Calculated properties

When Ti3Co4Cu in R-3m is calculated with r2SCAN, the theoretical electronic band gap is 0.00 eV.
We ran r2SCAN on K2YbHgF6 in C2 and found that its theoretical electronic band gap is 0.00 eV.